When AsGaInSb (Pmm2) (under biaxial strain of +2.4% in the (001) plane) is calculated with PET-MAD-S 1.6 (machine-learned potential), the lowest optical phonon frequency at Γ (imaginary shown as negative) is 58.87 cm⁻¹. When Ge₂Si (C2/m) is calculated with PBE, the lowest optical phonon frequency at Γ (imaginary shown as negative) is 85.13 cm⁻¹. When Al₂NiTi (I4/mmm) is calculated with MACE-MPA-0 (machine-learned potential), the lowest optical phonon frequency at Γ (imaginary shown as negative) is 151.1 cm⁻¹. When PbS₅Sn₄ (I4/mmm) is calculated with optB88-vdW, the lowest optical phonon frequency at Γ (imaginary shown as negative) is -75.40 cm⁻¹. We ran SevenNet-l3i5 (machine-learned potential) on HgMgO₃Zn (P3m1) and found that its lowest optical phonon frequency at Γ (imaginary shown as negative) is 36.62 cm⁻¹. We ran SevenNet-l3i5 (machine-learned potential) on HfSnN2F2 (P-4m2) and found that its lowest optical phonon frequency at Γ (imaginary shown as negative) is 84.06 cm⁻¹. We ran GFN1-xTB (tight binding) on GeSi (Pmma) (under biaxial strain of +1.2% in the (100) plane) and found that its lowest optical phonon frequency at Γ (imaginary shown as negative) is 85.87 cm⁻¹. When tetragonal perovskite lead titanate (-3.6% biaxial strain parallel to (001), zero out-of-plane strain) is calculated with PBEsol, the lowest optical phonon frequency at Γ (imaginary shown as negative) is 112.0 cm⁻¹, the average electronic part of the relative permittivity is 7.462, the n_avg (long-wavelength limit, mean over directions) is 2.732 and the extraordinary minus ordinary refractive index is -0.142. Measurements on unstrained PbTiO3 (P4mm) find an electronic permittivity of 7 (300 K) and a refractive index of 2.668 (ceramic, at 633 nm). When monoclinic NaOH (P21/m) (-2% biaxial strain in the (001) plane) is calculated with PBEsol, the lowest optical phonon frequency at Γ (imaginary shown as negative) is -366.9 cm⁻¹, the average electronic part of the relative permittivity is 2.437 and the n_avg (long-wavelength limit, mean over directions) is 1.561. Measurements on unstrained NaOH (orthorhombic, Cmcm) find a refractive index of 1.472 (at 589 nm, greatest principal value). We ran PBEsol on Mg₄O₈SnTi (F4̄3m) and found that its lowest optical phonon frequency at Γ (imaginary shown as negative) is 161.3 cm⁻¹, its average electronic part of the relative permittivity is 3.756, its n_avg (long-wavelength limit, mean over directions) is 1.938 and its extraordinary minus ordinary refractive index is 0.000. When a 2D sheet of Sb₂Se₂Te (biaxial in-plane strain ε = +1.5%) is calculated with PBE, the lowest optical phonon frequency at Γ (imaginary shown as negative) is 42.28 cm⁻¹. When Dion–Jacobson Ca₂CsNb₃O₁₀ (P4/mmm) is calculated with PBE, the lowest optical phonon frequency at Γ (imaginary shown as negative) is -132.6 cm⁻¹. When AsFNNa (R3m) is calculated with PBE+D3(BJ), the lowest optical phonon frequency at Γ (imaginary shown as negative) is 104.0 cm⁻¹, the average electronic part of the relative permittivity is 5.453, the n_avg (long-wavelength limit, mean over directions) is 2.335 and the extraordinary minus ordinary refractive index is -0.686. We ran PBE+rVV10L on AlCu (P4/mmm) (cell parameters taken from TiAl) and found that its lowest optical phonon frequency at Γ (imaginary shown as negative) is 110.2 cm⁻¹. We ran r2SCAN on Si₂Th₃ (P4/mbm) (under biaxial strain of +2% in the (100) plane) and found that its lowest optical phonon frequency at Γ (imaginary shown as negative) is 64.04 cm⁻¹. We ran PET-OMat-S (machine-learned potential) on Co2NiSi6 (I4/mmm) (+1.2% biaxial strain in the (001) plane) and found that its lowest optical phonon frequency at Γ (imaginary shown as negative) is 124.9 cm⁻¹.